Simulation summary

Within r2SCAN, CuI [F-43m] (in tension along [100], other stresses relaxed) is found to have a length of the most stretched Cu–I bond at 12.5% tensile strain of 2.644 Å, a length of the most stretched Cu–I bond at 15% tensile strain of 2.656 Å, a length of the most stretched Cu–I bond at 17.5% tensile strain of 2.671 Å, a length of the most stretched Cu–I bond at 20% tensile strain of 2.685 Å, a length of the most stretched Cu–I bond at 22.5% tensile strain of 2.702 Å and a length of the most stretched Cu–I bond at 25% tensile strain of 2.720 Å.